Calculated properties

La2ThGeNb2O12 (space group C2/c, #15) by r2SCAN -> formation energy per atom -3.3 eV/atom
Ag9Ti4C3 (space group R-3m, #166) by PBEsol -> resistivity of a square wire of width 8 nm at room temperature 15.7 micro-ohm cm
MgNaRbBr3Cl (space group Pmc2_1, #26) by r2SCAN -> calculated direct band gap 4.65 eV
AgBa (space group Cmcm, #63) by r²SCAN+rVV10 -> calculated density 5.75 g/cm^3, decomposition energy (negative if stable) 6 meV per atom, cohesive energy per atom 2.92 eV/atom, total density of states (TDOS) at EF 0.75 per eV per atom [measured: AgBa (FeB type, Pnma): density = 5.68 g/cm³ (X-ray diffraction)]
Pt3NdB (space group P4mm, #99) by r2SCAN (remark: 4f levels left out) -> calculated bandgap 0.0 eV
Ga2LiCsS2Cl4 (space group P1, #1) by G0W0 from r²SCAN, before the exciton -> calculated G0W0 band gap without excitonic effects 5.93 eV
UAg2K2S4 (space group C2/m, #12) by r2SCAN -> formation energy per atom -1.2 eV/atom
GeTe (space group Cmcm, #63) by r2SCAN -> magnetization M 0.0 μB/atom
Pt2Ga2O7 (space group C2/m), (100) surface by r2SCAN -> specific surface energy 1.2 J m⁻²
OsBe (space group P-6m2), (11-21) surface by r2SCAN -> specific surface energy 2.4 J m⁻²
Pd3LiH4 (space group Pm-3m, #221) by r2SCAN -> magnetization M 0.0 μB/atom
rutile TaO2 (space group P42/mnm), double counting: following, kelvin: 600, wavelength: 633 by r²SCAN+DMFT at 600 K with no U on the anions, paramagnetic, from the conductivity under 0.5 eV -> ħω_p (DMFT, σ(ω) integrated from 0 to 0.5 eV) 4.62 eV
Ga2Al5P5S3 (space group Pmc21) by r²SCANh -> calculated bandgap 3.0 eV
Be3ZnSe4 (space group I-42m, #121), carriers: holes by a model fitted to full electron-phonon transport (PBEsol, on bands fitted to HSE06's, with spin-orbit coupling) -> p-type PF_max (averaged over directions, model fitted to full electron-phonon matrix elements) 12 μW/(cm K²)
AuAgSiSe3 (space group Cc, #9) by r²SCAN+rVV10 -> formation energy per atom -0.2 eV/atom
CuCoZr2Ge2 (space group I-42d, #122) by Meep, on r²SCAN with the gap of HSE06 -> wire-grid polarizer extinction ratio at 365 nm 47.5 dB, transmission of the wire grid at 365 nm 60 %
Nb3Cu7Cs2Te12 (space group Imm2, #44) by r2SCAN -> calculated bandgap 1.2 eV
Ti2HfMg2C2O3 (space group R-3m, #166) by r2SCAN -> incompressibility 201 GPa
TiPd2O6 (space group C2/m, #12) by r2SCAN -> calculated density 4.48 g/cm^3, cohesive energy per atom 4.69 eV/atom
VB2O4 (space group C2/c, #15) by r2SCAN -> formation energy per atom -2.5 eV/atom
Lu2Zr4O11 (space group Cm) by r2SCAN -> shear elastic modulus 93 GPa, modulus of elasticity 243 GPa
NiAs-type VTe (space group P63/mmc), (11-20) surface by r2SCAN -> specific surface energy 1.0 J m⁻²
YAlB2O6 (space group R-3, #148) by DD-r²SCANH with spin-orbit coupling -> Eg^dir − Eg (DD-r2SCANH) 0.11 eV
AlScO3 perovskite (space group Pnma, #62) by r2SCAN -> shear elastic modulus 132 GPa, modulus of elasticity 331 GPa [measured: shear modulus = 140 GPa (perovskite, isotropic aggregate value)]